Simulation summary

3C-silicon carbide, Pb atom occupying a C lattice site, neutral, 1e20 defects/cm³ by HSE06 (partly with r²SCAN force constants) + T-matrix and Boltzmann transport (remark: the same calculation in r2SCAN missed its lab check) -> lattice thermal conductivity at 300 K with a boundary scattering length of 20 nm 29.0 W/(m·K), lattice thermal conductivity at 300 K with a boundary scattering length of 100 nm 61.8 W/(m·K), lattice thermal conductivity at 300 K with a boundary scattering length of 1000 nm 94.7 W/(m·K)